Computed values

When tetragonal LaRu2Ge2B (space group P4/mmm) is calculated with r²SCAN, the nearest-neighbour bond length d(Ru–B) is 2.09 angstrom, the NN Ge–Ge separation is 2.56 angstrom and the nearest-neighbour bond length d(La–B) is 2.81 angstrom.
When monoclinic K2Mg3Br8 (space group C2/m) is calculated with r2SCAN+rVV10, the average Bader volume of K is 21.6 Å3, the average Bader volume of Mg is 6.0 Å3 and the average Bader volume of Br is 39.8 Å3.